First-principles data

Calculations on a knocked-on sulfur atom in WS<sub>2</sub> (2H polytype, 3-fold W-coordinated, 150-atom supercell at 0 K, r2SCAN+rVV10 lattice constants, recoil along [-1 0.04 0.96 0.42], 4° from the nearest bond direction, impact parameter 0.2 Å to the W atom 2.4 Å ahead, single trajectory at a 17.2 eV recoil) with r²SCAN molecular dynamics yield a final N<sub>vac</sub>(S) of 1, a final N<sub>vac</sub>(W) of 0.00, a number of displaced atoms remaining (interstitial, off-site or antisite) of 1, a number of replacement atoms (excluding antisites) of 0.00 and a final distance of the primary recoil atom from its original lattice site of 5.2 Å.